Calculated properties

According to HSE06-D3(BJ)//r2SCAN+rVV10, the ligand transfer F* + AlCl(CH3)2 → Cl* + AlF(CH3)2, which hands Cl to a top Li atom (originally bonded to 5 F) on LiF(100) (1.18 nm² slab cell) (remark: not checked against measurements) has a pre-reaction adsorption energy, negative for a bound state of -1.65 eV and a reaction energy ΔE = E(separated products) − E(separated reactants) of -0.05 eV.
According to harmonic transition-state theory on optB88-vdW//rev-vdW-DF2, the reaction SiHCl* → SiCl* + H* on Mo/Si-terminated tetragonal MoSi2(110) (remark: the same calculation in rev-vdW-DF2 missed its lab check on barriers; no saddle was found on the path) has a base-10 logarithm of the forward reaction rate constant in s⁻¹ at 200 °C of 13.0, a base-10 logarithm of the forward reaction rate constant in s⁻¹ at 300 °C of 13.1, a base-10 logarithm of the forward reaction rate constant in s⁻¹ at 400 °C of 13.1 and a log10 of the reverse rate constant in s⁻¹ at 300 °C, per site at unit coverages of 12.4.
At the transition-state theory on rev-vdW-DF2//r2SCAN+rVV10 level, the etch step (*N)2(*NH)SiH + HF(g) → (*N)2SiHF···*NH2 (HF adding across the Si-N back bond (to *NH)) on β-Si3N4(0001) with 6.0 Si-H and 6.0 NH per 100 Å² (A_cell = 1.50 nm²) (remark: r2SCAN+rVV10 missed its lab check on barriers) shows a log base 10 of the number of barrier crossings per second per open site from the gas at 25 °C and 1 Torr of -8.0, a log base 10 of the number of barrier crossings per second per open site from the gas at 250 °C and 1 Torr of -3.6, a log base 10 of the number of barrier crossings per second per open site from the gas at 600 °C and 1 Torr of -1.2, a log base 10 of the per-second reaction rate constant of the adsorbed species at 25 °C of -5.4, a log base 10 of the per-second reaction rate constant of the adsorbed species at 250 °C of 2.1 and a log base 10 of the per-second reaction rate constant of the adsorbed species at 600 °C of 6.1.
At the HSE level, Br on O's site in MgAl2O4 spinel (space group Fd-3m) (remark: a charge may not be stable; the carriers may be the host's own; the host's gap may be too narrow; this method missed its lab check) shows a transition level ε(+/2+) measured from the VBM of 0.10 eV and a transition level ε(+/2+) measured down from the CBM of 7.09 eV.
At the r²SCAN level, B_As in gallium aluminum arsenide Ga7AlAs8 (space group F-43m) (site 16e of an ordered alloy, 4 Ga neighbours, ⟨d⟩ = 2.46 Å) shows a QTAIM charge of the B atom with the defect in the 0 charge state of -0.67 e and a QTAIM charge of the B atom with the defect in the -2 charge state of -0.71 e.
At the RPBE//rev-vdW-DF2 level, the reaction Co(acac)2* → Co(CH3C(O)CHC(CH2)O)(acac)* + H* on Co/Si-terminated CoSi(100) precovered with 3.8 I per nm² (1.56 nm² cell, acac: acetylacetonate) (remark: a pose with a barely broken bond is lower; an adsorbed state may be short-lived; the barrier may be too high, as the path starts above the reactants' lowest state; the search may have missed a lower arrangement of the layer; the reactant is unbound in this method, so this means little) shows an ETS − EIS, with the adsorbed reactant as initial state of 2.15 eV.
At the r2SCAN+rVV10//rev-vdW-DF2 level, Rh(cyclo[C(CH2)CHCHCHCH]) adsorbed on Rh(211) precovered with 5.6 O per nm² (1.07 nm² cell) (remark: the same calculation in rev-vdW-DF2 missed its lab check on clean surfaces; an adsorbate's ring lies on the surface, and has nearly left its metal; the search may have missed a lower arrangement of the layer; the slab's lower magnetic state isn't used; it binds differently on the clean surface) shows a change in adsorption energy relative to the clean surface (positive = weaker binding) of 0.71 eV.
According to r²SCAN, interstitial H near the interface of orthorhombic Hf0.5Zr0.5O2(100) on amorphous Al2O3 (0.1 Å into the amorphous Al2O3 from interface 1, bonded to 1 O at charge +1, bonded to 2 Al at charge -1, Fermi level at the VBM of orthorhombic Hf0.5Zr0.5O2, against H2 molecules) (remark: one site in one model; the H stays a proton, with its electrons on the stack's own atoms; not checked against measurements) has a defect formation energy in charge state 0 of 2.02 eV.
According to r2SCAN+rVV10, the reaction Si-O + NH3 → Si-NH2 + H-O of one molecule with one Si-O bond in CaMgSi2O6 (amorphous) (one typical bond, r(Si–O) = 1.68 Å, CN(attacked Si) = 4 O, CN(leaving O) = 2 Si + 1 Ca, θ at O = 89°, 124° relative to the bond) (remark: not checked against measurements; a learned potential made the glass; other bonds change too; the search is unsure in glasses with a metal; includes a lasting rearrangement of the glass) has a pre-reactive complex energy relative to the separated reactants (free molecule and empty glass) of 1.41 eV.
According to LAK on r2SCAN geometries, an O atom (bonded to 2 Ga and 1 Zn at 1.81 to 1.93 Å) in a-Ga-Zn-O (cation ratio Ga:Zn = 1:1) (defect-free quenched configuration #8) (remark: such values missed their lab check; a learned potential made the glass) has a ¹⁷O C_Q of 5.47 MHz.
According to RPBE-D3//r2SCAN+rVV10, hydroxylated monoclinic HfO2(001) (7.6 bridging OH per nm²) with adsorbed N2O (molecularly adsorbed at 0.95 per nm²) (remark: not checked against measurements) has an adsorption energy E_ads (negative = exothermic) of -0.15 eV.
At the harmonic transition-state theory on r2SCAN+rVV10//rev-vdW-DF2 level, the reaction TaCp(CO)3* → Ta(CO)3* + (Cp)* on N-terminated ε-TaN(10-11) (remark: the same calculation in rev-vdW-DF2 missed its lab check on barriers) shows a base-10 logarithm of the forward reaction rate constant in s⁻¹ at 200 °C of 10.2, a base-10 logarithm of the forward reaction rate constant in s⁻¹ at 300 °C of 11.0, a base-10 logarithm of the forward reaction rate constant in s⁻¹ at 400 °C of 11.5 and a log10 of the reverse rate constant in s⁻¹ at 300 °C, per site at unit coverages of 7.4.
According to HSE06 ΔSCF on r2SCAN+rVV10 geometries, a C atom (bonded to H and 3 C; one of 3 alike) of intact adsorbed Al(iBu)3 on hydroxylated α-Al2O3 (0001) facet with bridge-bonded OH at a surface concentration of 15.3/nm² (adsorption density 0.73 nm⁻²) (remark: its lab check passed, but had no case like this) has a binding energy Eb of the carbon 1s level with respect to the vacuum level of the surface without adsorbates (calibrated to one measured line) of 288.71 eV.
According to CCSD(T)//ωB97X-D3(BJ), the gas-phase oxidative addition Ir(C2H4)Cp + Cl2 → Ir(C2H4)CpCl2 (remark: the same calculation in ωB97M-V missed its lab check on transition metals' reaction enthalpies) has a ΔH_rxn at 298 K of -365.9 kJ/mol.
At the PBEsol on HSE06 geometries level, a regular Si-Si bond with added O (charge 0; 0.9 Å into the Si from the interface; nearest its centre are O at 0.3 Å, Si at 1.6 Å and Si at 1.6 Å) in a stack of Si4O5N2 on Si(001) (remark: atoms' shifts narrowly missed their lab check; one small model of the interface) shows an initial-state O 1s binding energy shift due to the defect, for a single atom 4.0 Å from the defect centre of 0.06 eV, an initial-state Si 2p binding energy shift due to the defect, for a single atom 4.1 Å from the defect centre of 0.01 eV, an initial-state N 1s binding energy shift due to the defect, for a single atom 4.2 Å from the defect centre of 0.02 eV and an initial-state O 1s binding energy shift due to the defect, for a single atom 4.3 Å from the defect centre of -0.02 eV.
At the rev-vdW-DF2//r2SCAN+rVV10 level, the reaction ZrI3* + F* + HI(g) → ZrI4* + HF(g) at the added Zr atom (originally bonded to 6 F) on β-ZrF4(100) with one ZrF4 adunit (1.54 nm² slab cell) (remark: not checked against measurements) shows a reaction energy of ligand uptake of 0.78 eV.